r2SCAN run on Ba3Ag2Ge2 [C2/m, No. 12] finished: reflectance (450 nm) = 38 %, reflectance (550 nm) = 46 %, reflectance (633 nm) = 43 %, reflectance (650 nm) = 43 %
r2SCAN run on BaCa6Mg [R-3m] finished: reflectance (450 nm) = 64 %, reflectance (550 nm) = 69 %, reflectance (633 nm) = 73 %, reflectance (650 nm) = 74 %